Computed values

r2SCAN gives the (110) surface of Sr₃Ca₄Zn (P4/mmm, No. 123) (11.0 Å thin film) a density of states within about 0.2 eV of the Fermi level of 1.184 states/eV per atom.
r2SCAN+rVV10+SOC gives the (10-10) surface of Ti₆ZnTe₂ (P-62m, No. 189) (12.2 Å thin film) a density of states within about 0.2 eV of the Fermi level of 1.199 states/eV per atom.
HSE06 predicts that the (100) surface of ZrNb₂C₂ (Immm, No. 71) (6.4 Å thin film) has a density of states within about 0.2 eV of the Fermi level of 0.246 states/eV per atom.
HSE06 predicts that the (110) surface of Sc₅Co₄Pd (P4/mmm, No. 123) (6.5 Å thin film) has a density of states within about 0.2 eV of the Fermi level of 0.512 states/eV per atom.
PBEsol gives the (11-20) surface of V₃WAl₂C₂ (P3m1, No. 156) (4.4 Å thin film) a density of states within about 0.2 eV of the Fermi level of 0.561 states/eV per atom.
r2SCAN predicts that Ni₄CuSn (C2/m, No. 12) has a density of states within about 0.2 eV of the Fermi level of 0.790 states/eV per atom.
rev-vdW-DF2 gives the (010) surface of YIrGe (Pnma, No. 62) (6.4 Å thin film) a density of states within about 0.2 eV of the Fermi level of 0.624 states/eV per atom.
PBEsol predicts that the (100) surface of Nb₂MnSi₂ (P4/mbm, No. 127) (9.5 Å thin film) (remark: not the ground state) has a density of states within about 0.2 eV of the Fermi level of 0.795 states/eV per atom, a spin polarisation near the Fermi level of 20.08 % and a largest spin moment on one atom of 2.326 μB.
LDA gives the (010) surface of CaNi₂In₂ (C2/m, No. 12) (11.9 Å thin film) a density of states within about 0.2 eV of the Fermi level of 0.723 states/eV per atom.
BEEF-vdW predicts that the (010) surface of AuAgSn₂ (P2₁/m, No. 11) (4.3 Å thin film) has a density of states within about 0.2 eV of the Fermi level of 0.459 states/eV per atom.
r2SCAN predicts that the (110) surface of Ru₂AlSi (P4/mmm, No. 123) (4.1 Å thin film) has a density of states within about 0.2 eV of the Fermi level of 0.900 states/eV per atom.
HSE06 predicts that the (101) surface of Ca₃Y (P4/nmm, No. 129) (11.1 Å thin film) has a density of states within about 0.2 eV of the Fermi level of 1.016 states/eV per atom.
optB88-vdW gives SrAuP (Immm, No. 71) a density of states within about 0.2 eV of the Fermi level of 0.074 states/eV per atom.
r2SCAN gives NbFe₄Pt₅ (P4/mmm, No. 123) a density of states within about 0.2 eV of the Fermi level of 0.644 states/eV per atom, a spin polarisation near the Fermi level of -37.46 % and a largest spin moment on one atom of 3.311 μB.
r2SCAN+rVV10 gives VSn₂Se₆ (P-31m, No. 162) (remark: doubtful: the cells may differ in a second way, such as a distortion that only some of them made, so their differences needn't come from the stated change) a density of states within about 0.2 eV of the Fermi level of 0.390 states/eV per atom.
SOGGA gives HfSnS₂Te₂ (P2/m, No. 10) a density of states within about 0.2 eV of the Fermi level of 0.185 states/eV per atom.
r2SCAN+SOC gives the (010) surface of HfTi3Ga2 (Pmc21) (8.3 Å film) a density of states within about 0.2 eV of the Fermi level of 1.444 states/eV per atom.
WC predicts that the (001) surface of Sc2Ti2Sn2N (I4/mmm) (14.7 Å film) has a density of states within about 0.2 eV of the Fermi level of 0.724 states/eV per atom.
N12 gives 1T-TaTe₂ (P-3m1, No. 164) a density of states within about 0.2 eV of the Fermi level of 0.617 states/eV per atom and a mean Fermi velocity of 4.994 10⁵ m/s.
LDA predicts that a (100)-oriented slab of Sc₄GeS₃ (ca. 8 Å thick, outermost scandium exchanged for indium) has a density of states within about 0.2 eV of the Fermi level of 0.299 states/eV per atom.
WC gives the (110) surface of Ti₂MoMn₃ (P4/mmm, No. 123) (8.3 Å thin film) a density of states within about 0.2 eV of the Fermi level of 0.965 states/eV per atom, a spin polarisation near the Fermi level of -25.91 % and a largest spin moment on one atom of 1.969 μB.
r2SCAN+SOC gives the (110) surface of IrRhZnSn (F-43m) (4.4 Å film) (remark: doubtful) a density of states within about 0.2 eV of the Fermi level of 0.657 states/eV per atom.
HSE12s predicts that CuZn₈ (I4/mmm, No. 139) has a density of states within about 0.2 eV of the Fermi level of 0.273 states/eV per atom.
r2SCAN+D3(BJ)-ATM predicts that Mg₂Rh₂Zn (P4/mbm, No. 127) (remark: doubtful) has a density of states within about 0.2 eV of the Fermi level of 0.573 states/eV per atom.